We ran r²SCAN on WMoCo₅Ir (space group Amm2) and found that its magnetization M is 0.46 μB/atom.
We ran r²SCAN on W₂Sn₂SSe₇ (space group P3m1) (remark: doubtful: it includes the strain energy of another functional's geometry) and found that its formation energy from the elements is -0.27 eV atom⁻¹.
We ran CHGNet 0.3.0 (machine-learned potential) on ZnNi₂O₄ spinel (ε_biax = +2% in the (111) plane) and found that its cell volume per atom is 10.6 Å³ per atom.
We ran GGA-PBEsol on B2 CoFe (space group Pm-3m) (remark: doubtful) and found that its elastic tensor component C44 is 143.7 GPa.
When GeSiC₂ (space group P3m1) (P3m1 ordering, 12% unlike pairs) is calculated with HSE06@PBE, the calculated bandgap is 2.65 eV.
When TiAs (space group Fm3̄m) (ε_biax = -4.5% in the (001) plane) is calculated with GGA-PBE, the ρ is 6.319 g/cm³, the average nearest-neighbor distance is 2.478 Å, the shortest center-to-vertex distance in the As coordination polyhedron is 2.478 Å, the distance from arsenic to the furthest atom in its first coordination sphere is 2.628 Å and the perpendicular strain ε_⊥ along the (001) normal is 1.268 %.
When Al₂AsSb (space group P3m1) (+2% equibiaxial strain in (0001), other strain components zero) is calculated with GGA-PBEsol (remark: without LO-TO splitting), the highest optical phonon frequency at Γ is 341 cm^-1.
We ran PBE+D3(BJ) on ZnSiN₂ (space group P6̄m2) (under 1.5 GPa) and found that its dilatation ΔV/V is -1.470 %.
We ran GGA-PBEsol on VMnO₃ (space group R32) and found that its highest spin moment of any atom is 3.909 μB.
We ran SevenNet-0 (machine-learned potential) on Na₂Li₂Ta₃NbO₁₂ (space group R3) and found that its formation energy from the elements is -2.64 eV atom⁻¹.
We ran LDA on CuIn (space group R3̄m) and found that its D(E) averaged from about 0.2 eV below to about 0.2 eV above E_F is 0.404 states/eV per atom.
When Au₃PdSb (space group P2/m) is calculated with LDA, the formation energy from the elements is 0.04 eV atom⁻¹.